Calculated properties

| Crystal | System | Theory | Remark | Result |
|---|---|---|---|---|
| reaction Rh(cod)(Cp)* → Rh(cyclo[CCHCHCHCH])(cod)* + H* on Rh(111) | cod: 1,5-cyclooctadiene | RPBE//rev-vdW-DF2 | this method puts whole depositions too far uphill | ΔE_rxn (species adsorbed separately) -1.05 eV |
| the reaction Ti(N(CH3)2)2Cl2* + AlH(CH3)2* → Ti(N(CH3)2)2Cl* + AlH(CH3)2Cl* on Al-terminated Al3Ti(110) | - | rev-vdW-DF2 | this method puts whole depositions too far uphill | ΔE_rxn (species adsorbed separately) 0.04 eV |
| the reaction CHCHCHCHCHCHCHC* → CHCHCHCH* + CHCHCHC* on Al-terminated θ-CuAl2(001) | - | optB88-vdW//rev-vdW-DF2 | not checked against measurements | ΔE_rxn (species adsorbed separately) 0.56 eV |
| bare C54-phase TiSi2(001) | reaction Ru(tmm)(CO)3 → Ru(CO)3* + tmm* (Ru(tmm)(CO)3 = tricarbonyl(trimethylenemethane)ruthenium), surface cell area 1.57 nm² | r²SCAN+rVV10 | not checked against measurements; the slab has a lower form | E(adsorbed products) − E(separated reactants) -4.21 eV |
| the reaction cyclo[CH(SiI3)CHCHCHCH]* → cyclo[CH(SiI2)CHCHCHCH]* + I* on Si-terminated IrSi(011) (axes b < a < c) | - | RPBE//rev-vdW-DF2 | not checked against measurements | ΔE_rxn (species adsorbed separately) -1.28 eV |
| Al(CH3)F* → AlF* + CH3* on Al-terminated γ-TiAl(110) | - | RPBE//rev-vdW-DF2 | this method puts whole depositions too far uphill | ΔE_rxn (species adsorbed separately) 0.51 eV |
| H-terminated Si(001)-(2×1) except at the reaction site | reaction SiH2Cl2(g) → SiH2Cl* + Cl* (dissociative adsorption; SiH2Cl goes to the Si atom and Cl to the Sb atom) at the two atoms of one dimer (bare Si and bare Sb), 2.36 nm² supercell | rev-vdW-DF2//r²SCAN+rVV10 | not checked against measurements; other bonds change too; the surface rearranged as it relaxed | reaction energy ΔE, separated reactants → product -0.13 eV |
| reaction Ni(PF3)4* → Ni(PF3)3* + PF3* on Al/Ni-terminated NiAl(110) precovered with 4.9 Al(CH3) per nm² | supercell area of 1.64 nm² | RPBE//rev-vdW-DF2 | this method puts whole depositions too far uphill | ΔE_rxn (species adsorbed separately) 0.86 eV |